Calculated properties

Compound & Space group & System & Functional & Result \\
\hline
Ca2TiIr3 & P63/mmc & - & HSEsol & density of states within about 0.4 eV of the Fermi energy 0.510 states/eV per atom \\
Ni₅HfSc₄ & P4/mmm & (101) facet, 9.2 Å slab & GGA-PBEsol & density of states within about 0.2 eV of the Fermi energy 0.734 states/eV per atom \\